Simulation summary

clean Mo(110) vs. a-Si3N4 bearing 4.3 NH2/nm² and 4.3 NH/nm², initial uptake of MoCl5 after the inhibitor trimethylamine (100 Pa; a layer with a one-molecule gap in each cell wherever it stays), at 10 Pa precursor; transition-state theory on optB88-vdW//r2SCAN+rVV10 (no better than guessing on published processes) (remark: r2SCAN+rVV10 missed its lab check on sticking probabilities; first steps on ideal surfaces, not a film's selectivity; one patch of a glass that a learned potential made; the slab has a lower form; this approach missed its lab check on selectivity; uptake on Mo(110) may be too high; uptake on Si3N4 may be too high); log10 of the uptake rate on Mo(110) over that on Si3N4 (250 °C) 0.0; log10 of the uptake rate on Mo(110) over that on Si3N4 (400 °C) 0.0; log10 of the uptake rate on Mo(110) over that on Si3N4 (550 °C) 0.4